DFT results

* Zr₆SnGeSi₂ in Amm2: DFT-LDA (remark: doubtful: it includes the strain energy of another functional's geometry) E_mix (ref. Zr₃GeSi and Zr₃SnSi, both Cmmm) 5.327 meV/atom